First-principles data

* RbCrF3 (C2/c), transition: Curie: r2SCAN+U fit to orders, mean field Curie temperature T_C in the mean-field approximation (energy-mapping method) 129 K